Formula, Space group, Functional, Remark, Result
monoclinic Nb3TaB3C, No. 8, SCAN, doubtful: it includes the strain energy of another functional's geometry, energy of mixing from TaNb3B4 and TaNb3C4 in the Cm structure 179.8 meV/atom
Pd2NiIn4, R-3m, DFT-HSE06, -, lowest optical phonon at the zone centre (negative if imaginary) 72.80 cm⁻¹